| Compound | Case | Method | Remark | Result |
|---|---|---|---|---|
| Ru(C6H5N3)(OH)(H2O)4²⁺ (aq) | octahedral, doublet, ligand bound by 1 ring N, protonated at ring N; ligand, in any protonation state: benzotriazole | ωB97M-V/SMD//B3LYP-D4 with no outer waters | - | IAO charge on Ru 1.31 e; intrinsic atomic orbital charge on the benzotriazole ligand 0.30 e; ⟨q_IAO⟩ of the H₂O ligands 0.21 e; IAO charge on the hydroxide ligand -0.44 e; highest IAO charge on any H atom 0.451 e; Nα − Nβ on Ru 0.84 |
| aqueous [Ru(C7H5O2)(H2O)5]²⁺ | octahedral, doublet, ligand bound by 1 carboxyl O; ligand, in any protonation state: benzoate | ωB97M-V/SMD//B3LYP-D4 with no outer waters | - | IAO charge on Ru 1.42 e; intrinsic atomic orbital charge on the benzoate ligand -0.50 e; ⟨q_IAO⟩ of the H₂O ligands 0.22 e; highest IAO charge on any H atom 0.456 e; Nα − Nβ on Ru 0.91 |
| [Ru(SO4)(H2O)5] in water | octahedral, singlet, ligand bound by 1 sulfuryl O; ligand, in any protonation state: sulfate | ωB97M-V/SMD//B3LYP-D4 with no outer waters | a structure keeps a stray imaginary mode | IAO charge on Ru 0.91 e; IAO charge on the SO4 ligand -1.58 e; ⟨q_IAO⟩ of the H₂O ligands 0.13 e; highest IAO charge on any H atom 0.434 e |
| Ru(NH3)5(H2O)²⁺ (aq) | octahedral, spin multiplicity 1 | ωB97M-V/SMD//B3LYP-D4 with no outer waters | - | IAO charge on Ru 0.74 e; average intrinsic atomic orbital (IAO) charge per ammonia ligand 0.22 e; sum of IAO atomic charges over the coordinated water molecule 0.14 e; highest IAO charge on any H atom 0.427 e |